- tantalum nitride [Fm-3m, No. 225], isolated [110] wire in vacuum, 0.78 nm in diameter,, 14 atoms per repeat, as Ta7N7: PBEsol on rescaled r²SCAN geometries (remark: this method missed its lab check on elements' work functions) Φ 4.17 eV
- W2N [I41/amd], free-standing 0.39 nm thick (001) film, 6 atomic layers, both faces W-terminated and cut 0.14 Å above the next N layer: RPBE on rescaled r²SCAN geometries (remark: this method missed its lab check on elements' work functions) Φ 3.38 eV